Relaxed structures from a DFT study of Pd on Ga's site in GaAlSb2 (P-4m2)

They can include metastable forms and reference structures, such as a clean host or a free molecule. Learned potentials proposed many of the starting structures, and made any amorphous part.

A periodic cell (Al24Ga23PdSb48, charge -2, atomic moments summing to 0.6 μB), relaxed in r2SCAN+rVV10:
96
Lattice="8.6766 0 -12.2576 4.3383 13.0149 -6.1288 8.6766 4.3383 12.2576" pbc="T T T"
Al 10.9 10.86 -15.373
Sb 10.857 8.686 -13.81
Sb 10.851 13.021 -13.806
Sb 15.175 13.014 -13.816
Ga 8.701 8.671 -12.274
Ga 13.017 8.672 -12.269
Ga 13.017 13.016 -12.279
Ga 8.662 4.266 -12.189
Sb 8.69 10.838 -10.763
Sb 17.342 15.167 -10.759
Sb 8.663 2.092 -10.703
Sb 8.674 6.504 -10.747
Sb 13.011 6.502 -10.74
Sb 13.027 10.845 -10.744
Al 6.53 2.205 -9.189
Al 10.809 2.2 -9.2
Al 6.517 6.52 -9.185
Al 10.836 6.518 -9.197
Al 15.195 10.847 -9.194
Al 6.545 10.879 -9.197
Al 10.85 10.865 -9.211
Sb 6.494 8.695 -7.663
Sb 10.828 8.698 -7.668
Sb 15.219 13.022 -7.655
Sb 6.49 4.36 -7.635
Sb 10.861 4.357 -7.644
Sb 15.187 8.675 -7.648
Sb 6.467 12.958 -7.598
Sb 10.884 13.021 -7.65
Ga 8.667 13.011 -6.193
Ga 4.36 0.004 -6.137
Ga 4.336 4.35 -6.104
Ga 8.678 4.354 -6.137
Ga 13.012 4.354 -6.11
Ga 8.656 8.701 -6.134
Ga 12.995 8.685 -6.148
Ga 4.346 8.756 -6.089
Ga 13.049 13.018 -6.139
Ga 17.388 13.028 -6.129
Sb 4.372 10.972 -4.661
Sb 4.32 2.167 -4.6
Sb 8.674 2.173 -4.621
Sb 4.327 6.536 -4.607
Sb 8.659 6.524 -4.609
Sb 13.007 6.536 -4.607
Sb 13.027 10.847 -4.608
Sb 17.357 10.849 -4.603
Sb 8.688 10.868 -4.607
Sb 13.017 15.185 -4.604
Sb 17.369 15.211 -4.623
Al 6.503 2.164 -3.077
Al 10.842 2.176 -3.078
Al 6.492 6.511 -3.059
Al 10.83 6.511 -3.071
Al 6.487 10.836 -3.093
Al 10.851 10.842 -3.068
Al 15.191 10.829 -3.051
Al 15.205 15.188 -3.074
Al 2.168 2.089 -3.017
Al 2.171 6.487 -3.049
Al 15.152 6.459 -3.041
Sb 2.127 4.305 -1.519
Sb 6.469 4.332 -1.527
Sb 10.801 4.341 -1.531
Sb 15.207 4.328 -1.501
Sb 6.522 8.683 -1.519
Sb 10.854 8.675 -1.517
Sb 15.198 8.653 -1.516
Sb 10.849 13.014 -1.523
Sb 15.188 13.017 -1.526
Ga 13.019 4.345 -0.079
Ga 4.297 4.318 -0.004
Ga 8.64 4.333 -0.013
Pd 17.339 4.394 -0.038
Ga 8.684 8.669 0.012
Ga 13.028 8.665 0.006
Ga 8.651 13.007 -0.028
Ga 13.02 13.031 0.013
Sb 4.321 2.146 1.517
Sb 8.684 6.496 1.533
Sb 13.03 6.486 1.515
Sb 8.69 10.849 1.524
Sb 13.021 10.847 1.524
Sb 13.015 15.189 1.55
Al 6.492 2.17 3.056
Al 6.505 6.503 3.065
Al 10.869 6.504 3.062
Al 10.856 10.859 3.081
Al 10.811 15.235 3.067
Sb 6.508 4.336 4.615
Sb 10.853 4.338 4.61
Sb 10.845 8.675 4.613
Sb 10.873 13.042 4.599
Ga 8.683 4.335 6.145
Ga 8.679 8.658 6.152
Sb 8.67 6.493 7.686

A periodic cell (Al12Ga11PdSb24, atomic moments summing to 0.6 μB), relaxed in r2SCAN+rVV10:
48
Lattice="-4.3383 -8.6766 -6.1288 4.3383 -8.6766 6.1288 -8.6766 4.3383 6.1288" pbc="T T T"
Al -6.498 -6.529 -3.054
Sb -2.173 -13.089 -1.521
Sb -6.513 -8.692 -1.504
Sb -2.151 -8.694 -1.5
Sb -6.522 -4.344 -1.512
Sb -2.171 -4.292 -1.517
Ga -4.335 -8.691 0.007
Ga -8.733 -4.359 -0.018
Ga -4.341 -4.334 0.005
Pd -0.098 -0.017 0.024
Sb -4.358 -10.876 1.521
Sb -0.017 -10.911 1.488
Sb -8.668 -6.518 1.532
Sb -4.344 -6.518 1.52
Sb -0.03 -6.472 1.479
Sb -8.661 -2.187 1.526
Sb -4.312 -2.154 1.515
Sb 0.052 -15.302 1.599
Sb 0.075 -2.081 1.596
Al -2.178 -10.875 3.045
Al 2.122 -6.535 3.006
Al -6.529 -10.896 3.068
Al -10.798 -6.543 3.122
Al -6.506 -6.526 3.067
Al -2.174 -6.521 3.052
Al -10.801 -2.165 3.113
Al -6.486 -2.174 3.055
Al -2.142 -2.171 3.067
Sb 2.208 -8.677 4.546
Sb -6.515 -8.714 4.597
Sb -2.169 -8.7 4.584
Sb -2.16 -4.361 4.597
Sb -6.5 -4.35 4.599
Sb -6.504 0.002 4.603
Sb -6.62 -13.037 4.672
Ga -8.679 -8.81 6.12
Ga -4.335 -8.706 6.11
Ga 0.039 -8.687 6.068
Ga -4.329 -4.355 6.122
Ga 0.002 -4.371 6.131
Ga -8.667 -4.35 6.123
Ga -4.342 -0.012 6.143
Ga -8.671 0.101 6.122
Sb -4.337 -6.533 7.638
Sb -4.352 -2.194 7.648
Sb 0.008 -6.536 7.653
Al -6.533 -6.501 9.141
Al -2.171 -6.501 9.189

A periodic cell (Al24Ga23PdSb48, atomic moments summing to 0.6 μB), relaxed in r2SCAN+rVV10:
96
Lattice="8.6766 0 -12.2576 4.3383 13.0149 -6.1288 8.6766 4.3383 12.2576" pbc="T T T"
Sb 10.875 8.708 -13.835
Sb 10.853 13.039 -13.794
Sb 15.178 13.028 -13.789
Ga 13.008 8.68 -12.262
Ga 13.015 13.014 -12.259
Sb 8.682 6.528 -10.752
Sb 8.712 10.845 -10.774
Sb 8.59 2.183 -10.716
Sb 13 6.503 -10.748
Sb 13.017 10.849 -10.732
Sb 17.369 15.191 -10.735
Al 10.774 2.183 -9.208
Al 10.836 6.505 -9.193
Al 10.848 10.843 -9.19
Al 15.193 10.844 -9.199
Al 15.194 15.183 -9.198
Sb 6.509 8.65 -7.667
Sb 15.19 8.671 -7.664
Sb 6.45 12.859 -7.651
Sb 15.187 13.014 -7.655
Sb 10.836 4.342 -7.643
Sb 6.475 4.357 -7.594
Sb 10.843 8.674 -7.65
Sb 10.824 13.014 -7.649
Ga 4.302 4.343 -6.078
Ga 8.671 4.338 -6.115
Ga 13.01 4.34 -6.131
Ga 4.35 8.689 -6.126
Ga 8.668 8.669 -6.137
Ga 13.025 8.676 -6.139
Ga 8.626 12.995 -6.145
Ga 13.008 13.018 -6.139
Ga 17.369 13.024 -6.141
Sb 4.413 10.91 -4.704
Sb 4.293 2.145 -4.563
Sb 8.67 2.167 -4.597
Sb 4.325 6.518 -4.581
Sb 8.673 6.513 -4.598
Sb 13.014 6.513 -4.607
Sb 8.684 10.838 -4.609
Sb 13.017 10.85 -4.62
Sb 17.354 10.849 -4.618
Sb 13.007 15.191 -4.615
Sb 17.367 15.206 -4.631
Al 6.492 2.165 -3.061
Al 6.503 6.511 -3.058
Al 10.847 6.509 -3.068
Al 15.179 6.498 -3.061
Al 10.853 10.837 -3.077
Al 15.185 10.847 -3.079
Al 19.506 10.837 -3.057
Al 6.514 10.856 -3.073
Al 15.191 15.192 -3.087
Al 19.566 15.248 -3.137
Sb 2.144 4.311 -1.513
Sb 6.504 4.337 -1.522
Sb 10.866 4.342 -1.531
Sb 15.287 4.35 -1.487
Sb 6.5 8.686 -1.524
Sb 10.848 8.678 -1.528
Sb 15.185 8.678 -1.537
Sb 10.844 13.012 -1.546
Sb 15.191 13.021 -1.545
Pd 0.069 0.089 0.037
Ga 4.326 4.322 -0.007
Ga 8.691 4.341 -0.013
Ga 13.069 4.364 -0.031
Ga 8.679 8.688 -0.012
Ga 13.018 8.676 -0.012
Ga 17.327 8.685 0.015
Ga 8.681 13.023 -0.016
Ga 13.015 13.011 -0.026
Ga 17.374 13.032 -0.042
Sb 4.284 2.155 1.515
Sb 8.67 6.516 1.51
Sb 13.016 6.516 1.517
Sb 13.022 10.848 1.508
Sb 8.685 10.858 1.514
Sb 13.013 15.176 1.498
Al 6.479 2.162 3.035
Al 6.498 6.503 3.047
Al 10.843 6.511 3.049
Al 15.209 15.119 2.996
Al 15.151 6.57 3.104
Al 15.185 10.828 3.058
Al 10.856 10.852 3.057
Al 10.866 15.214 3.075
Sb 6.493 4.332 4.585
Sb 10.844 4.343 4.591
Sb 10.852 8.678 4.599
Sb 10.864 13.025 4.596
Ga 8.667 4.329 6.109
Ga 13.013 4.349 6.119
Ga 8.682 8.675 6.119
Sb 8.66 6.498 7.638
Al 10.773 6.442 9.248

A periodic cell (Al12Ga11PdSb24, charge +1), relaxed in HSE06:
48
Lattice="-4.3383 -8.6766 -6.1288 4.3383 -8.6766 6.1288 -8.6766 4.3383 6.1288" pbc="T T T"
Al -6.51 -6.569 -3.149
Sb -2.225 -13.008 -1.56
Sb -6.506 -8.7 -1.553
Sb -2.192 -8.703 -1.552
Sb -6.394 -4.379 -1.606
Sb -2.149 -4.372 -1.602
Ga -8.644 -8.713 0.032
Ga -4.351 -8.699 -0.013
Ga -8.476 -4.377 -0.002
Ga -4.279 -4.363 -0.04
Sb -0.017 -15.271 1.384
Sb 0.005 -2.14 1.381
Sb -4.369 -10.863 1.545
Sb -8.624 -6.534 1.535
Sb -4.334 -6.521 1.495
Sb 0.011 -6.53 1.544
Sb -8.633 -2.195 1.523
Sb -4.35 -2.196 1.494
Sb -0.003 -10.84 1.555
Al -10.857 -6.493 2.973
Al -2.185 -6.508 3.044
Al -10.859 -2.236 2.965
Al -2.154 -2.151 2.983
Al -2.191 -10.848 3.058
Al 2.172 -10.801 3.11
Al 2.172 -6.55 3.11
Al -6.471 -6.518 3.074
Al -6.481 -2.201 3.069
Al -6.505 -10.89 3.152
Sb -6.513 -8.679 4.625
Sb -2.276 -8.671 4.591
Sb -6.487 -4.356 4.615
Sb -2.176 -4.326 4.556
Sb -6.452 -0.03 4.601
Sb -6.379 -13.021 4.807
Sb 2.044 -8.674 4.797
Ga -8.653 -0.049 6.039
Ga -8.718 -8.653 6.061
Ga -0.18 -8.679 6.15
Ga -8.683 -4.351 6.083
Ga -4.316 -4.335 6.139
Ga -0.039 -4.328 6.121
Ga -4.383 -8.666 6.186
Sb -4.329 -6.481 7.711
Sb -0.064 -6.487 7.668
Sb -4.322 -2.205 7.715
Al -2.185 -6.473 9.286
Pd -4.335 -4.359 12.083

A periodic cell (Al12Ga11PdSb24, net moment 1 μB), relaxed in HSE06:
48
Lattice="-4.3383 -8.6766 -6.1288 4.3383 -8.6766 6.1288 -8.6766 4.3383 6.1288" pbc="T T T"
Al -6.509 -6.559 -3.11
Sb -2.203 -13.046 -1.563
Sb -6.425 -4.366 -1.578
Sb -2.149 -4.336 -1.574
Sb -6.519 -8.694 -1.527
Sb -2.17 -8.697 -1.54
Ga -0.032 -13.089 -0.047
Ga -8.667 -8.703 0.037
Ga -4.34 -8.687 -0.016
Ga -8.563 -4.362 -0.033
Ga -4.294 -4.345 -0.022
Sb 0.004 -15.318 1.479
Sb -4.345 -10.86 1.511
Sb 0.002 -10.882 1.514
Sb -8.647 -6.514 1.529
Sb -4.343 -6.515 1.504
Sb -0.006 -6.495 1.509
Sb -8.647 -2.188 1.517
Sb -4.342 -2.176 1.509
Sb 0.011 -2.075 1.497
Al -2.175 -10.861 3.042
Al -10.842 -6.514 3.032
Al -2.181 -6.518 3.044
Al -10.837 -2.208 3.021
Al -2.161 -2.165 3.036
Al -6.484 -10.9 3.097
Al 2.157 -10.804 3.077
Al 2.144 -6.567 3.07
Al -6.494 -6.521 3.073
Al -6.493 -2.178 3.068
Sb -6.52 -8.701 4.601
Sb -2.247 -8.688 4.582
Sb -6.493 -4.348 4.605
Sb -2.178 -4.349 4.575
Sb -6.477 0 4.602
Sb -6.438 -13.006 4.723
Sb 2.095 -8.674 4.699
Ga -0.101 -8.691 6.097
Ga -0.017 -4.351 6.115
Ga -8.678 -4.349 6.102
Ga -4.326 -4.348 6.141
Ga -8.663 0.047 6.086
Ga -4.376 -8.677 6.152
Sb -0.033 -6.517 7.647
Sb -4.331 -6.505 7.694
Sb -4.332 -2.203 7.696
Al -2.16 -6.466 9.244
Pd -4.345 -4.361 12.136

A periodic cell (Al12Ga11PdSb24, charge -1), relaxed in HSE06:
48
Lattice="-4.3383 -8.6766 -6.1288 4.3383 -8.6766 6.1288 -8.6766 4.3383 6.1288" pbc="T T T"
Al -6.531 -6.501 -3.04
Sb -2.174 -13.067 -1.556
Sb -6.529 -8.668 -1.501
Sb -2.15 -8.67 -1.519
Sb -6.474 -4.313 -1.525
Sb -2.151 -4.285 -1.541
Ga -8.682 -4.334 -0.064
Ga -0.024 -13.183 0
Ga -8.692 -8.682 0.035
Ga -4.332 -8.669 -0.01
Ga -4.312 -4.317 0.001
Sb 0.007 -10.912 1.485
Sb -4.333 -10.85 1.496
Sb -8.675 -6.488 1.522
Sb -4.351 -6.501 1.521
Sb -0.014 -6.44 1.478
Sb -8.677 -2.175 1.514
Sb -4.333 -2.145 1.522
Sb -0.014 -15.359 1.62
Sb 0.027 -1.991 1.606
Al -2.16 -10.848 3.035
Al 2.154 -10.794 3.043
Al 2.125 -6.565 3.04
Al -2.173 -6.507 3.045
Al -6.48 -10.917 3.058
Al -10.82 -6.512 3.096
Al -6.522 -6.523 3.073
Al -10.831 -2.155 3.082
Al -2.165 -2.151 3.082
Al -6.51 -2.149 3.06
Sb -6.529 -13.031 4.632
Sb -6.535 -8.724 4.585
Sb -2.204 -8.681 4.579
Sb 2.195 -8.672 4.618
Sb -6.503 -4.334 4.593
Sb -2.178 -4.349 4.593
Sb -6.502 0.035 4.594
Ga 0.009 -8.693 6.039
Ga -4.367 -8.68 6.116
Ga -4.338 -4.35 6.139
Ga 0.005 -4.357 6.115
Ga -8.671 -4.335 6.128
Ga -8.667 0.164 6.13
Sb 0.013 -6.541 7.614
Sb -4.326 -6.523 7.667
Sb -4.344 -2.187 7.674
Al -2.12 -6.459 9.176
Pd -4.343 -4.331 12.232

A periodic cell (Al12Ga11PdSb24, charge -2, net moment 1 μB), relaxed in HSE06:
48
Lattice="-4.3383 -8.6766 -6.1288 4.3383 -8.6766 6.1288 -8.6766 4.3383 6.1288" pbc="T T T"
Al -2.189 -10.875 -3.054
Al -6.48 -6.486 -3.069
Al -2.186 -6.465 -3.049
Sb -2.153 -8.671 -1.555
Sb -2.161 -13.062 -1.544
Sb -6.518 -8.668 -1.533
Sb -6.48 -4.319 -1.522
Sb -2.129 -4.289 -1.524
Ga -8.69 -4.322 -0.059
Ga -0.03 -13.139 0.045
Ga -8.681 -8.679 0.017
Ga -4.325 -8.669 -0.027
Ga -0.011 -8.674 -0.004
Ga -4.306 -4.312 -0.006
Ga 0.01 -4.22 0.051
Sb -0.003 -10.883 1.484
Sb -4.33 -10.843 1.49
Sb -8.687 -6.488 1.522
Sb -4.35 -6.501 1.514
Sb -0.012 -6.475 1.492
Sb -8.689 -2.17 1.527
Sb -4.326 -2.148 1.526
Sb 0.013 -15.318 1.56
Sb 0.013 -2.039 1.557
Al -2.164 -10.846 3.044
Al -6.473 -10.904 3.065
Al 2.134 -10.795 3.061
Al 2.127 -6.574 3.064
Al -6.525 -6.523 3.07
Al -2.175 -6.515 3.054
Al -2.137 -2.177 3.068
Al -6.508 -2.145 3.06
Sb -6.527 -13.014 4.62
Sb -6.549 -8.71 4.594
Sb -2.207 -8.683 4.591
Sb 2.209 -8.686 4.613
Sb -2.19 -4.353 4.603
Sb -6.506 -4.332 4.592
Sb -6.512 0.03 4.6
Ga 0.024 -8.692 6.04
Ga -4.377 -8.676 6.125
Ga 0.007 -4.364 6.116
Ga -4.346 -4.357 6.155
Sb 0.024 -6.544 7.623
Sb -4.335 -6.527 7.686
Sb -4.343 -2.177 7.675
Al -2.115 -6.453 9.193
Pd -4.334 -4.339 12.218

A periodic cell (Al12Ga11PdSb24, charge -3), relaxed in HSE06:
48
Lattice="-4.3383 -8.6766 -6.1288 4.3383 -8.6766 6.1288 -8.6766 4.3383 6.1288" pbc="T T T"
Al -2.231 -10.889 -3.07
Al -6.433 -6.452 -3.095
Al -2.23 -6.421 -3.053
Sb -6.502 -8.656 -1.566
Sb -2.164 -8.657 -1.587
Sb -2.15 -13.046 -1.522
Sb -6.49 -4.309 -1.508
Sb -2.108 -4.28 -1.498
Ga -8.707 -4.303 -0.051
Ga -8.663 -8.669 0.002
Ga -4.322 -8.662 -0.037
Ga -0.03 -8.657 -0.013
Ga -4.301 -4.293 -0.007
Ga -0.042 -13.059 0.104
Ga 0.013 -4.269 0.107
Sb 0.026 -15.251 1.502
Sb -4.339 -10.829 1.497
Sb -0.013 -10.82 1.502
Sb -8.697 -6.482 1.526
Sb -4.351 -6.49 1.513
Sb -0.012 -6.506 1.519
Sb -8.703 -2.158 1.549
Sb -4.314 -2.136 1.534
Sb 0.015 -2.075 1.499
Al -2.097 -2.19 3.048
Al -6.477 -10.89 3.094
Al -2.174 -10.828 3.06
Al 2.122 -10.776 3.095
Al 2.129 -6.578 3.101
Al -6.527 -6.516 3.072
Al -2.183 -6.515 3.069
Al -6.502 -2.129 3.062
Sb -6.553 -13.003 4.636
Sb -6.568 -8.684 4.616
Sb -2.212 -8.675 4.617
Sb 2.271 -8.684 4.641
Sb -6.507 -4.322 4.597
Sb -2.201 -4.346 4.615
Sb -6.519 0.032 4.616
Ga 0.059 -8.679 6.033
Pd -8.647 -13 6.121
Ga -4.389 -8.663 6.145
Ga 0.005 -4.36 6.123
Ga -4.352 -4.348 6.179
Sb 0.033 -6.539 7.636
Sb -4.344 -6.516 7.711
Sb -4.345 -2.155 7.69
Al -2.109 -6.439 9.216

A periodic cell (Al12Ga11PdSb24, charge -1, net moment 2 μB), relaxed in HSE06:
48
Lattice="-4.3383 -8.6766 -6.1288 4.3383 -8.6766 6.1288 -8.6766 4.3383 6.1288" pbc="T T T"
Al -6.485 -6.515 -3.113
Sb -2.191 -13.022 -1.551
Sb -2.171 -8.678 -1.562
Sb -6.436 -4.345 -1.561
Sb -2.129 -4.329 -1.558
Sb -6.509 -8.676 -1.548
Ga -0.042 -13.046 0.006
Ga -8.659 -8.693 0.024
Ga -4.334 -8.68 -0.022
Ga -0.013 -8.677 -0.016
Ga -8.577 -4.34 -0.022
Ga -4.288 -4.328 -0.022
Sb 0.001 -15.265 1.461
Sb -4.35 -10.844 1.517
Sb -0.004 -10.848 1.519
Sb -8.654 -6.505 1.529
Sb -4.341 -6.505 1.504
Sb 0.002 -6.506 1.522
Sb -8.663 -2.176 1.531
Sb -4.338 -2.165 1.514
Sb 0.01 -2.099 1.452
Al -10.87 -6.512 3.021
Al -10.871 -2.165 3.025
Al -2.135 -2.16 3.021
Al -6.486 -10.894 3.118
Al -2.178 -10.839 3.055
Al 2.146 -10.793 3.098
Al 2.147 -6.56 3.102
Al -6.496 -6.516 3.076
Al -2.18 -6.506 3.054
Al -6.494 -2.166 3.071
Sb -6.538 -8.686 4.612
Sb -2.253 -8.671 4.596
Sb -6.499 -4.338 4.606
Sb -2.186 -4.33 4.58
Sb -6.485 0.003 4.605
Sb -6.435 -13.013 4.706
Sb 2.107 -8.68 4.694
Ga -0.086 -8.678 6.098
Ga -0.016 -4.342 6.12
Ga -8.658 0.025 6.13
Ga -4.389 -8.663 6.165
Ga -4.333 -4.341 6.156
Sb -0.02 -6.512 7.646
Sb -4.334 -6.497 7.708
Sb -4.334 -2.183 7.701
Al -2.144 -6.456 9.249
Pd -4.335 -4.339 12.139

A periodic cell (Al12Ga11PdSb24, charge +1, net moment 2 μB), relaxed in HSE06:
48
Lattice="-4.3383 -8.6766 -6.1288 4.3383 -8.6766 6.1288 -8.6766 4.3383 6.1288" pbc="T T T"
Pd -4.329 -8.676 -6.095
Al -6.531 -6.516 -3.059
Sb -2.183 -13.028 -1.529
Sb -6.51 -8.679 -1.521
Sb -2.171 -8.68 -1.521
Sb -6.513 -4.331 -1.528
Sb -2.186 -4.324 -1.537
Ga -4.341 -8.672 -0.001
Ga -8.693 -4.345 -0.003
Ga -4.347 -4.336 0.001
Sb -0.013 -15.217 1.548
Sb 0.008 -10.858 1.537
Sb -4.343 -10.848 1.525
Sb -8.672 -6.511 1.527
Sb -4.339 -6.507 1.521
Sb 0.009 -6.499 1.531
Sb -8.673 -2.165 1.517
Sb -4.34 -2.164 1.521
Sb -0.002 -2.145 1.539
Al -6.515 -10.852 3.056
Al -2.173 -10.851 3.055
Al -10.835 -6.502 3.058
Al -6.504 -6.507 3.058
Al -2.17 -6.503 3.052
Al -10.832 -2.181 3.054
Al -6.509 -2.173 3.051
Al -2.182 -2.161 3.064
Sb -6.553 -13.014 4.633
Sb -6.497 -8.686 4.59
Sb -2.157 -8.677 4.586
Sb 2.22 -8.672 4.645
Sb -6.501 -4.338 4.59
Sb -2.166 -4.345 4.591
Sb -6.5 0.001 4.587
Ga -8.672 -8.705 6.086
Ga -4.326 -8.682 6.113
Ga 0.01 -8.677 6.123
Ga -8.667 -4.338 6.104
Ga -4.335 -4.336 6.117
Ga -0.009 -4.333 6.128
Ga -8.675 0.024 6.08
Ga -4.342 0.002 6.13
Sb -4.331 -6.51 7.64
Sb -4.334 -2.176 7.645
Sb -0.012 -6.499 7.654
Al -6.483 -6.502 9.179
Al -2.182 -6.504 9.187
Al -6.489 -2.168 9.182

A periodic cell (Al12Ga11PdSb24, net moment 3 μB), relaxed in HSE06:
48
Lattice="-4.3383 -8.6766 -6.1288 4.3383 -8.6766 6.1288 -8.6766 4.3383 6.1288" pbc="T T T"
Pd -4.327 -8.681 -6.072
Al -6.501 -6.497 -3.074
Al -2.187 -6.498 -3.085
Sb -6.502 -8.68 -1.552
Sb -2.169 -8.677 -1.552
Sb -2.175 -13.022 -1.53
Sb -6.515 -4.328 -1.528
Sb -2.173 -4.332 -1.534
Ga -0.005 -12.999 -0.005
Ga -4.335 -8.673 -0.014
Ga -8.701 -4.337 -0.001
Ga -4.339 -4.333 0
Sb -0.01 -15.174 1.504
Sb -4.344 -10.843 1.521
Sb 0.008 -10.835 1.543
Sb -8.677 -6.51 1.522
Sb -4.334 -6.51 1.519
Sb 0.007 -6.522 1.533
Sb -8.68 -2.168 1.529
Sb -4.336 -2.162 1.52
Sb 0 -2.192 1.502
Al -10.859 -6.518 3.044
Al -2.159 -2.18 3.047
Al -6.509 -10.853 3.071
Al -2.175 -10.847 3.057
Al -6.504 -6.509 3.053
Al -2.169 -6.508 3.059
Al -6.504 -2.172 3.052
Sb -6.564 -13.015 4.628
Sb -6.509 -8.675 4.593
Sb -2.169 -8.68 4.588
Sb 2.237 -8.676 4.642
Sb -6.505 -4.341 4.586
Sb -2.172 -4.343 4.594
Sb -6.504 -0.004 4.585
Ga -4.337 -8.68 6.125
Ga 0.017 -8.674 6.118
Ga -8.677 -4.343 6.11
Ga -4.341 -4.336 6.131
Ga -0.005 -4.34 6.129
Ga -8.672 -0.018 6.115
Ga -4.333 -0.001 6.118
Sb -4.337 -6.508 7.65
Sb -0.003 -6.505 7.661
Sb -4.332 -2.168 7.654
Al -6.493 -6.495 9.201
Al -2.176 -6.499 9.197
Al -6.495 -2.179 9.198

A periodic cell (Al12Ga11PdSb24, charge +1), relaxed in DD-RSH-CAM:
48
Lattice="-4.3383 -8.6766 -6.1288 4.3383 -8.6766 6.1288 -8.6766 4.3383 6.1288" pbc="T T T"
Al -6.506 -6.572 -3.156
Sb -2.227 -13.007 -1.57
Sb -6.507 -8.7 -1.56
Sb -2.192 -8.703 -1.56
Sb -6.389 -4.383 -1.617
Sb -2.147 -4.374 -1.614
Ga -8.643 -8.715 0.034
Ga -4.351 -8.7 -0.014
Ga -8.473 -4.378 -0.005
Ga -4.275 -4.363 -0.042
Sb -0.018 -15.279 1.378
Sb 0.004 -2.134 1.377
Sb -8.626 -6.534 1.542
Sb -4.335 -6.522 1.501
Sb -8.634 -2.197 1.53
Sb -4.349 -2.196 1.499
Sb -4.373 -10.863 1.554
Sb 0 -10.841 1.564
Sb 0.015 -6.529 1.551
Al -10.863 -6.492 2.969
Al -2.183 -6.507 3.042
Al -10.865 -2.238 2.96
Al -2.15 -2.149 2.978
Al -2.191 -10.848 3.056
Al 2.173 -10.794 3.116
Al 2.173 -6.556 3.115
Al -6.472 -6.519 3.074
Al -6.48 -2.2 3.07
Al -6.507 -10.895 3.158
Sb -2.174 -4.323 4.547
Sb -6.514 -8.68 4.62
Sb -2.28 -8.671 4.584
Sb -6.488 -4.356 4.61
Sb -6.45 -0.029 4.595
Sb -6.384 -13.019 4.812
Sb 2.052 -8.672 4.802
Ga -8.654 -0.048 6.038
Ga -8.72 -8.655 6.062
Ga -0.18 -8.677 6.149
Ga -8.684 -4.351 6.084
Ga -4.314 -4.334 6.138
Ga -0.039 -4.329 6.121
Ga -4.385 -8.665 6.189
Sb -4.329 -6.479 7.72
Sb -0.067 -6.487 7.677
Sb -4.323 -2.207 7.725
Al -2.187 -6.467 9.293
Pd -4.333 -4.36 12.086

A periodic cell (Al12Ga11PdSb24, net moment 1 μB), relaxed in DD-RSH-CAM:
48
Lattice="-4.3383 -8.6766 -6.1288 4.3383 -8.6766 6.1288 -8.6766 4.3383 6.1288" pbc="T T T"
Al -6.508 -6.56 -3.114
Sb -2.204 -13.046 -1.573
Sb -6.421 -4.367 -1.586
Sb -2.148 -4.336 -1.585
Sb -6.521 -8.695 -1.533
Sb -2.169 -8.696 -1.547
Ga -0.035 -13.093 -0.048
Ga -8.667 -8.705 0.039
Ga -4.339 -8.687 -0.017
Ga -8.561 -4.362 -0.036
Ga -4.29 -4.345 -0.022
Sb 0.003 -15.323 1.48
Sb -4.348 -10.86 1.518
Sb 0.003 -10.886 1.519
Sb -8.649 -6.513 1.535
Sb -4.344 -6.516 1.51
Sb -0.004 -6.493 1.513
Sb -8.647 -2.19 1.524
Sb -4.342 -2.174 1.514
Sb 0.01 -2.068 1.494
Al -2.175 -10.861 3.04
Al -10.846 -6.513 3.029
Al -2.18 -6.518 3.043
Al -10.84 -2.208 3.018
Al -2.158 -2.164 3.032
Al -6.485 -10.906 3.102
Al 2.157 -10.798 3.079
Al 2.143 -6.573 3.074
Al -6.496 -6.521 3.073
Al -6.492 -2.177 3.068
Sb -6.522 -8.702 4.595
Sb -2.25 -8.688 4.575
Sb -6.493 -4.348 4.599
Sb -2.177 -4.348 4.567
Sb -6.476 0.001 4.596
Sb -6.447 -13.007 4.728
Sb 2.105 -8.676 4.703
Ga -0.099 -8.69 6.093
Ga -0.016 -4.352 6.115
Ga -8.677 -4.349 6.104
Ga -4.324 -4.348 6.141
Ga -8.664 0.05 6.084
Ga -4.378 -8.676 6.154
Sb -4.33 -6.504 7.702
Sb -0.034 -6.519 7.654
Sb -4.333 -2.204 7.706
Al -2.16 -6.461 9.248
Pd -4.343 -4.359 12.145

A periodic cell (Al12Ga11PdSb24, charge -1), relaxed in DD-RSH-CAM:
48
Lattice="-4.3383 -8.6766 -6.1288 4.3383 -8.6766 6.1288 -8.6766 4.3383 6.1288" pbc="T T T"
Al -6.532 -6.5 -3.04
Sb -2.176 -13.068 -1.565
Sb -6.531 -8.668 -1.506
Sb -2.147 -8.669 -1.525
Sb -6.473 -4.312 -1.53
Sb -2.151 -4.283 -1.55
Ga -8.687 -4.333 -0.069
Ga -0.026 -13.191 -0.002
Ga -8.693 -8.684 0.037
Ga -4.331 -8.669 -0.012
Ga -4.31 -4.317 0.002
Sb 0.008 -10.918 1.488
Sb -4.334 -10.848 1.502
Sb -8.677 -6.486 1.526
Sb -4.352 -6.502 1.527
Sb -0.015 -6.435 1.48
Sb -8.677 -2.176 1.519
Sb -4.333 -2.142 1.527
Sb -0.015 -15.363 1.624
Sb 0.027 -1.986 1.609
Al -2.16 -10.848 3.033
Al 2.153 -10.789 3.044
Al 2.122 -6.57 3.04
Al -2.172 -6.507 3.044
Al -6.48 -10.921 3.062
Al -10.821 -6.512 3.096
Al -6.523 -6.523 3.074
Al -10.832 -2.155 3.081
Al -6.51 -2.149 3.06
Al -2.164 -2.149 3.079
Sb -6.545 -13.032 4.634
Sb -6.537 -8.725 4.578
Sb -2.203 -8.682 4.574
Sb 2.212 -8.672 4.618
Sb -6.502 -4.334 4.587
Sb -2.177 -4.349 4.586
Sb -6.501 0.036 4.587
Ga 0.017 -8.694 6.033
Ga -4.368 -8.68 6.116
Ga -4.337 -4.35 6.14
Ga 0.006 -4.357 6.115
Ga -8.669 -4.336 6.131
Ga -8.667 0.172 6.128
Sb 0.013 -6.545 7.618
Sb -4.326 -6.524 7.675
Sb -4.345 -2.188 7.684
Al -2.119 -6.455 9.178
Pd -4.342 -4.33 12.248
